Computed values

Task: estimate the r2SCAN result for solute Ru atoms in nickel silicide Ni3Si [Pm-3m] (rich limits from the elemental reference phases or the onset of spontaneous vacancy formation, neglecting secondary compound phases) (remark: this method missed its lab check; this route is in doubt).
Answer: activation energy for Ni-vacancy-mediated diffusion at equilibrium under Ni-rich conditions, referenced to the most stable site 2.66 eV and equilibrium E_a for Ni-vacancy-assisted diffusion from the ground-state site, Si-rich 2.08 eV

Q: What does RPBE on r2SCAN geometries give for dissolved Ta in Ni2Si [Pnma] (rich limits set by the pure elements or spontaneous vacancies, ignoring other compounds) (remark: the same calculation in r2SCAN missed its lab check)?
A: The activation energy for Ni-vacancy-mediated diffusion at equilibrium under Ni-rich conditions, referenced to the most stable site is 3.46 eV and the equilibrium E_a for Ni-vacancy-assisted diffusion from the ground-state site, Si-rich is 1.71 eV.